First-principles data

HSE predicts that the hafnium–oxygen complex (Hf(In)–O(i)) in bixbyite In2O3 (charge 0, spin 1/2, on the In site with 6 O at a mean 2.19 Å, about C1 symmetry, nucleus: In with 6 O at 2.09 to 2.22 Å, 3.8 Å from the atom with the most spin) (remark: this charge is never the stable one; the isotropic part lacks core polarization) has an isotropic part of the ¹¹⁵In hyperfine interaction of -41.6 MHz and an axial component of the ¹¹⁵In hyperfine tensor, (A∥ − a_iso)/2 of 2.95 MHz. DD-PBE0 on HSE06 geometries predicts that an indium antisite on the phosphorus site (In(P)) in zinc-blende InP (charge +1, spin 3/2, about Td symmetry, nucleus: In with 3 P at 2.54 Å and 1 In at 2.84 Å, 2.84 Å from the atom with the most spin, mean of 4 alike) (remark: the isotropic part lacks core polarization) has an isotropic part of the ¹¹⁵In hyperfine interaction of 109 MHz and an axial component of the ¹¹⁵In hyperfine tensor, (A∥ − a_iso)/2 of 32.8 MHz.